Simulation summary

ordered Sn₀.₁₂₅Si₀.₈₇₅C (R3m), under uniaxial strain of +2% in the [112̄0] direction, other dimensions fixed by PBE → electron band mass 0.42 mₑ
ordered Hf₀.₅Zr₀.₅O₂ (P4̄m2) by WC → electron band mass 0.86 mₑ
CaSnF₆ (R3̄) by PBE → electron band mass 0.79 mₑ
ordered Cd₀.₂₅Zn₀.₇₅O (Cm) by r2SCAN+D3(BJ) → electron band mass 0.14 mₑ
GeSi3O8 (C2) by PBE → electron band mass 0.66 mₑ
Mg₂CaHgO₄ (R3m) by r2SCAN+D3(BJ) → electron band mass 0.43 mₑ
ordered Cs₀.₅Rb₀.₅GeBr₃ (P4/mmm) by vdW-DF-cx → electron band mass 0.13 mₑ
cadmium zirconate (CdZrO₃) (R3c), ε_[11̄00] = -3%, uniaxial by PBEsol → electron band mass 0.41 mₑ
PbLa₂TiO₆ (R32), external pressure of 6 GPa by r2SCAN → electron band mass 2.95 mₑ
GaAl2Sb3 (Imm2) by AM05 → electron band mass 0.05 mₑ
Pb2LaTaO6 (Pmm2) by PBEsol → electron band mass 0.40 mₑ
B4 zinc oxide by GLLB-SC → electron band mass 0.24 mₑ; vs measured: electron mass = 0.24 m_e (wurtzite)
ZnSnO₂ (P4mm) by mBJ (remark: doubtful) → electron band mass 0.61 mₑ
B₃SbAs₂ (Imm2) by r2SCAN → electron band mass 0.29 mₑ
calcium zirconate (CaZrO₃) (Cm) by PBE → electron band mass 1.19 mₑ
ordered Rb₂Zn₀.₅Hg₀.₅Cl₄ (Pm), with the lattice vectors of Cs₄ZnHgCl₈ by PBEsol → electron band mass 0.78 mₑ